DFT results

1. HfZr$_{3}$Nb$_{2}$N$_{6}$ [P-6m2], V$_{Zr}^{×}$ defect (site 1 of 2), 48-atom cell, from the pure elements: PET-MAD-S 1.6 (machine-learned potential) formation energy 3.51 eV
2. Na$_{2}$CoFeF$_{6}$ [C2/m], (110) facet, 8.9 Å film: r2SCAN calculated band gap E$_{g}$ 0.26 eV